Task: estimate the optB86b-vdW on r²SCAN geometries result for In migration by the vacancy mechanism in Ni2Al3 [P-3m1] (starting from In on Ni's site and a vacancy of Ni, whose lowest pair has In moved to Al's site, rich limits set by the pure elements or spontaneous vacancies, ignoring other compounds) (remark: the same calculation in r2SCAN missed its lab check; an upper bound; diffusion in real samples may be far faster).
Answer: Ni-rich activation energy for diffusion via equilibrium vacancies 3.50 eV and Al-rich activation energy for diffusion via equilibrium vacancies 1.96 eV

Q: What does RPBE on r²SCAN geometries give for Pt migration by the vacancy mechanism in Ni2Si [Pnma] (on Ni's site, paired with a vacancy of Ni, axes b < a < c, rich limits set by the pure elements or spontaneous vacancies, ignoring other compounds) (remark: the same calculation in r2SCAN missed its lab check; diffusion in real samples may be far faster)?
A: The Ni-rich activation energy for diffusion via equilibrium vacancies is 2.12 eV and the Si-rich activation energy for diffusion via equilibrium vacancies is 1.35 eV.

Q: What does RPBE on r²SCAN geometries give for vacancy-mediated Ru diffusion in palladium silicide (Pd₂Si) [P6̄2m] (on Pd's site, paired with a vacancy of Pd, rich limits set by the pure elements or spontaneous vacancies, ignoring other compounds) (remark: the same calculation in r2SCAN missed its lab check; diffusion in real samples may be far faster)?
A: The Pd-rich activation energy for diffusion via equilibrium vacancies is 2.69 eV and the Si-rich activation energy for diffusion via equilibrium vacancies is 1.70 eV.

Q: What does RPBE on r²SCAN geometries give for vacancy-mediated Cd diffusion in diniobium nitride (Nb₂N) [P3̄1m] (on Nb's site, paired with a vacancy of Nb, rich limits set by the pure elements or spontaneous vacancies, ignoring other compounds) (remark: the same calculation in r2SCAN missed its lab check; diffusion in real samples may be far faster)?
A: The Nb-rich activation energy for diffusion via equilibrium vacancies is 5.56 eV and the N-rich activation energy for diffusion via equilibrium vacancies is 4.34 eV.

Task: estimate the RPBE on r²SCAN geometries result for vacancy-mediated Pt diffusion in ScAl [Pm3̄m] (on Sc's site, paired with a vacancy of Sc, rich limits set by the pure elements or spontaneous vacancies, ignoring other compounds) (remark: the same calculation in r2SCAN missed its lab check; the whole cell distorts, so it may depend on the cell's size; may not be converged with the cell's size; an upper bound; diffusion in real samples may be far faster).
Answer: Sc-rich activation energy for diffusion via equilibrium vacancies 1.88 eV and Al-rich activation energy for diffusion via equilibrium vacancies 1.01 eV

Task: estimate the optB86b-vdW on r²SCAN geometries result for Rh migration by the vacancy mechanism in Ta2N [P-31m] (on Ta's site, paired with a vacancy of Ta, rich limits set by the pure elements or spontaneous vacancies, ignoring other compounds) (remark: the same calculation in r2SCAN missed its lab check; diffusion in real samples may be far faster).
Answer: Ta-rich activation energy for diffusion via equilibrium vacancies 5.43 eV and N-rich activation energy for diffusion via equilibrium vacancies 3.89 eV

Task: estimate the RPBE on r²SCAN geometries result for Au migration by the vacancy mechanism in TiB2 [P6/mmm] (on Ti's site, paired with a vacancy of Ti, rich limits set by the pure elements or spontaneous vacancies, ignoring other compounds) (remark: the same calculation in r2SCAN missed its lab check; may not be converged with the cell's size; an upper bound; diffusion in real samples may be far faster).
Answer: Ti-rich activation energy for diffusion via equilibrium vacancies 9.43 eV and B-rich activation energy for diffusion via equilibrium vacancies 6.32 eV

Task: estimate the RPBE on r²SCAN geometries result for Na migration by the vacancy mechanism in Mo3Al [Pm-3n] (on Mo's site, paired with a vacancy of Mo, rich limits set by the pure elements or spontaneous vacancies, ignoring other compounds) (remark: the same calculation in r2SCAN missed its lab check; an upper bound; diffusion in real samples may be far faster).
Answer: Mo-rich activation energy for diffusion via equilibrium vacancies 5.36 eV and Al-rich activation energy for diffusion via equilibrium vacancies 5.05 eV

Q: What does RPBE on r²SCAN geometries give for vacancy-mediated Sn diffusion in tantalum monocarbide (TaC) [Fm3̄m] (on C's site, paired with a vacancy of C, rich limits set by the pure elements or spontaneous vacancies, ignoring other compounds) (remark: the same calculation in r2SCAN missed its lab check; diffusion in real samples may be far faster)?
A: The Ta-rich activation energy for diffusion via equilibrium vacancies is 2.84 eV and the C-rich activation energy for diffusion via equilibrium vacancies is 3.25 eV.

Q: What does RPBE on r²SCAN geometries give for vacancy-mediated Al diffusion in vanadium mononitride (VN) [P6̄m2] (starting from Al on N's site and a vacancy of N, whose lowest pair has Al moved to V's site, rich limits set by the pure elements or spontaneous vacancies, ignoring other compounds) (remark: the same calculation in r2SCAN missed its lab check; a structure wasn't relaxed in its final electronic state; an upper bound; diffusion in real samples may be far faster)?
A: The V-rich activation energy for diffusion via equilibrium vacancies is 3.16 eV and the N-rich activation energy for diffusion via equilibrium vacancies is 5.10 eV.

Task: estimate the RPBE on r²SCAN geometries result for vacancy-mediated K diffusion in nickel monoaluminide (NiAl) [Pm3̄m] (on Al's site, paired with a vacancy of Al, rich limits set by the pure elements or spontaneous vacancies, ignoring other compounds) (remark: the same calculation in r2SCAN missed its lab check; diffusion in real samples may be far faster).
Answer: Ni-rich activation energy for diffusion via equilibrium vacancies 2.11 eV and Al-rich activation energy for diffusion via equilibrium vacancies 3.15 eV

Q: What does r²SCAN give for vacancy-mediated Co diffusion in hafnium diboride (HfB₂) [P6/mmm] (on Hf's site, paired with a vacancy of Hf, rich limits set by the pure elements or spontaneous vacancies, ignoring other compounds) (remark: this method missed its lab check; may not be converged with the cell's size; an upper bound; diffusion in real samples may be far faster)?
A: The Hf-rich activation energy for diffusion via equilibrium vacancies is 9.40 eV and the B-rich activation energy for diffusion via equilibrium vacancies is 6.19 eV.

Q: What does RPBE on r²SCAN geometries give for La migration by the vacancy mechanism in MoP [P-6m2] (on Mo's site, paired with a vacancy of Mo, rich limits set by the pure elements or spontaneous vacancies, ignoring other compounds) (remark: the same calculation in r2SCAN missed its lab check; a structure wasn't relaxed in its final electronic state; a saddle isn't fully relaxed; an upper bound; diffusion in real samples may be far faster)?
A: The Mo-rich activation energy for diffusion via equilibrium vacancies is 5.38 eV and the P-rich activation energy for diffusion via equilibrium vacancies is 4.12 eV.

Q: What does optB86b-vdW on r²SCAN geometries give for W migration by the vacancy mechanism in Au [Fm-3m] (on Au's site, paired with a vacancy of Au) (remark: the same calculation in r2SCAN missed its lab check on differences between solutes)?
A: The activation energy of diffusion with equilibrium vacancies is 2.27 eV and the activation energy for diffusion with a frozen-in vacancy concentration is 1.66 eV.

Task: estimate the RPBE on r²SCAN geometries result for vacancy-mediated Sc diffusion in hafnium monocarbide (HfC) [Fm3̄m] (on Hf's site, paired with a vacancy of Hf, rich limits set by the pure elements or spontaneous vacancies, ignoring other compounds) (remark: the same calculation in r2SCAN missed its lab check; a lower path may be missing; diffusion in real samples may be far faster).
Answer: Hf-rich activation energy for diffusion via equilibrium vacancies 12.13 eV and C-rich activation energy for diffusion via equilibrium vacancies 11.01 eV

Task: estimate the r²SCAN result for Zn migration by the vacancy mechanism in V2AlC [P63/mmc] (on Al's site, paired with a vacancy of Al) (remark: this method missed its lab check; diffusion in real samples may be far faster).
Answer: Ea for diffusion, equilibrium cv, vs. bulk Al 3.87 eV

Task: estimate the RPBE on r²SCAN geometries result for vacancy-mediated Ga diffusion in rhenium (Re) [P6₃/mmc] (on Re's site, paired with a vacancy of Re) (remark: the same calculation in r2SCAN missed its lab check on differences between solutes).
Answer: activation energy of diffusion with equilibrium vacancies 4.56 eV and activation energy for diffusion with a frozen-in vacancy concentration 1.43 eV

Task: estimate the r²SCAN result for vacancy-mediated La diffusion in dimolybdenum carbide (Mo₂C) [Pbcn] (on Mo's site, paired with a vacancy of Mo, axes a < c < b, rich limits set by the pure elements or spontaneous vacancies, ignoring other compounds) (remark: this method missed its lab check; diffusion in real samples may be far faster).
Answer: Mo-rich activation energy for diffusion via equilibrium vacancies 4.31 eV and C-rich activation energy for diffusion via equilibrium vacancies 4.05 eV

Q: What does optB86b-vdW on r²SCAN geometries give for vacancy-mediated La diffusion in tantalum metal (Ta) [Im3̄m] (on Ta's site, paired with a vacancy of Ta) (remark: the same calculation in r2SCAN missed its lab check on differences between solutes)?
A: The activation energy of diffusion with equilibrium vacancies is 3.28 eV and the activation energy for diffusion with a frozen-in vacancy concentration is 0.09 eV.

Q: What does r²SCAN give for vacancy-mediated Ag diffusion in rhodium silicide (RhSi) [Pnma] (on Rh's site, paired with a vacancy of Rh, axes b < a < c, rich limits set by the pure elements or spontaneous vacancies, ignoring other compounds) (remark: this method missed its lab check; an upper bound; diffusion in real samples may be far faster)?
A: The Rh-rich activation energy for diffusion via equilibrium vacancies is 5.78 eV and the Si-rich activation energy for diffusion via equilibrium vacancies is 4.09 eV.

Q: What does r²SCAN give for vacancy-mediated Ru diffusion in rhodium aluminide (RhAl) [Pm3̄m] (starting from Ru on Al's site and a vacancy of Al, whose lowest pair has Ru moved to Rh's site, rich limits set by the pure elements or spontaneous vacancies, ignoring other compounds) (remark: this method missed its lab check; an upper bound; diffusion in real samples may be far faster)?
A: The Rh-rich activation energy for diffusion via equilibrium vacancies is 2.04 eV and the Al-rich activation energy for diffusion via equilibrium vacancies is 3.82 eV.

Q: What does optB86b-vdW on r²SCAN geometries give for vacancy-mediated Sb diffusion in niobium disilicide (NbSi₂) [P6₂22] (on Si's site, paired with a vacancy of Si, rich limits set by the pure elements or spontaneous vacancies, ignoring other compounds) (remark: the same calculation in r2SCAN missed its lab check; diffusion in real samples may be far faster)?
A: The Nb-rich activation energy for diffusion via equilibrium vacancies is 2.10 eV and the Si-rich activation energy for diffusion via equilibrium vacancies is 2.90 eV.

Task: estimate the PBEsol on r²SCAN geometries result for vacancy-mediated vanadium diffusion in niobium trialuminide (NbAl₃) [I4/mmm] (on Al's site, paired with a vacancy of Al, rich limits set by the pure elements or spontaneous vacancies, ignoring other compounds) (remark: the same calculation in r2SCAN missed its lab check; an upper bound; diffusion in real samples may be far faster).
Answer: Nb-rich activation energy for diffusion via equilibrium vacancies 2.58 eV and Al-rich activation energy for diffusion via equilibrium vacancies 3.14 eV

Task: estimate the r²SCAN result for vacancy-mediated Co diffusion in zirconium disilicide (ZrSi₂) [Cmcm] (on Zr's site, paired with a vacancy of Zr, axes c < a < b, rich limits set by the pure elements or spontaneous vacancies, ignoring other compounds) (remark: this method missed its lab check; diffusion in real samples may be far faster).
Answer: Zr-rich activation energy for diffusion via equilibrium vacancies 5.94 eV and Si-rich activation energy for diffusion via equilibrium vacancies 4.36 eV